[GGA-PBE] W3CrO12 in Pmm2: lattice parameter a = 5.256 Å, b = 10.52 Å, length of lattice vector c = 4.046 Å, mass density = 5.904 g/cc, average nearest-neighbor distance = 1.788 Å, mean interatomic distance between tungsten and its 5 nearest neighbouring atoms = 1.880 Å
[HSE06@PBE] tetragonal ordered Mg0.25Cd0.5Zn0.25Se in I-4, neutral magnesium on the zinc site, 32-atom supercell: theoretical largest Eg near the Fermi energy = 2.084 eV, theoretical energy of the lowest unoccupied state relative to the highest occupied state = 2.084 eV